Calculated properties

Compound & Symmetry & System & Theory & Remark & Result \\
\hline
CsZnTlF4 & I4mm & - & DFT (LDA) & - & wavenumber of the lowest-lying optical phonon at the Brillouin zone centre (negative if imaginary) 46.56 cm^-1 \\
AlCuSnTe4 & #82 & - & DFT (r2SCAN) & - & wavenumber of the lowest-lying optical phonon at the Brillouin zone centre (negative if imaginary) 55.13 cm^-1 \\
HfNbO6W & #149 & on the lattice of WHfTiO6 & PET-OMat-S (machine-learned potential) & - & wavenumber of the lowest-lying optical phonon at the Brillouin zone centre (negative if imaginary) 39.47 cm^-1 \\
P2PtY & #119 & - & DFT (PBEsol) & - & wavenumber of the lowest-lying optical phonon at the Brillouin zone centre (negative if imaginary) 110.1 cm^-1; phonon contribution to the basal-plane electrical resistivity at 300 K 27.70 μΩ cm; e-ph resistivity at 300 K (I ∥ c) 24.04 μΩ cm; λ_e-ph 0.511; electron mean free path λ (300 K) 7.007 nm \\
AlCrNiTi & #216 & +2.4% uniaxial strain along [001], other dimensions held & DFT (PBEsol) & - & wavenumber of the lowest-lying optical phonon at the Brillouin zone centre (negative if imaginary) 202.6 cm^-1 \\
ZrNiB4 & Cmmm & - & DFT (PBEsol) & - & wavenumber of the lowest-lying optical phonon at the Brillouin zone centre (negative if imaginary) 156.9 cm^-1; λ_e-ph 0.340; electron mean free path λ (300 K) 7.707 nm \\
Ag2CdSe2Te2Ti & #42 & - & DFT (PBEsol) & - & wavenumber of the lowest-lying optical phonon at the Brillouin zone centre (negative if imaginary) 26.80 cm^-1 \\
Br5ClSn2Sr & #8 & - & PET-OMAD-S (machine-learned potential) & - & wavenumber of the lowest-lying optical phonon at the Brillouin zone centre (negative if imaginary) 26.30 cm^-1 \\
cristobalite-type aluminium phosphate & #82 & - & DFT (r2SCAN) & - & wavenumber of the lowest-lying optical phonon at the Brillouin zone centre (negative if imaginary) 123.6 cm^-1 \\
Pt6TaV & #65 & - & hybrid DFT (HSE06) & - & wavenumber of the lowest-lying optical phonon at the Brillouin zone centre (negative if imaginary) 57.57 cm^-1 \\
HgNaS4Sb & #82 & - & DFT (LDA) & doubtful: it relaxed to a cell whose proportions differ from the given one's by over 8% & wavenumber of the lowest-lying optical phonon at the Brillouin zone centre (negative if imaginary) 47.71 cm^-1 \\
Sb2O3 & P21/c & -2.4% biaxial strain in the (010) plane & PET-OMat-S+D3(BJ) (machine-learned potential) & - & wavenumber of the lowest-lying optical phonon at the Brillouin zone centre (negative if imaginary) 23.40 cm^-1 \\
Br3INb2O2 & #1 & +3% uniaxial strain along [010], other dimensions held & rVV10 & - & wavenumber of the lowest-lying optical phonon at the Brillouin zone centre (negative if imaginary) 60.32 cm^-1 \\
Ga2GeS & #122 & - & PET-MAD-S 1.6 (machine-learned potential) & - & wavenumber of the lowest-lying optical phonon at the Brillouin zone centre (negative if imaginary) 68.18 cm^-1 \\
Au4Ti & #87 & -0.75% uniaxial strain along [100] & MACE-MPA-0 (machine-learned potential) & - & wavenumber of the lowest-lying optical phonon at the Brillouin zone centre (negative if imaginary) 58.73 cm^-1 \\
Tl2ThSnS4 & P2/m & - & DFT (PBEsol) & - & wavenumber of the lowest-lying optical phonon at the Brillouin zone centre (negative if imaginary) 29.56 cm^-1 \\